Simulation summary

Task: estimate the r²SCAN+rVV10 result for SnICl (space group Pnma, #62).
Answer: volume 31.6 Å³/atom